DFT results

A Ti–C defect pair (TiHf–CO) in monoclinic hafnium dioxide (charge +1, spin 1/2, on the O site with 3 Hf at a mean 2.08 Å, about C1 symmetry, nucleus: Hf with 6 O at 2.04 to 2.24 Å and 1 C at 2.36 Å, 2.36 Å from the atom with the most spin) was studied in HSE (remark: hardly checked against measurements for such a metal; this charge is never the stable one; the isotropic part lacks core polarization), where its isotropic hyperfine coupling constant of ¹⁷⁷Hf equals 14.4 MHz and its dipolar ¹⁷⁷Hf hyperfine coupling constant T (A∥ = a_iso + 2T) equals 2.12 MHz.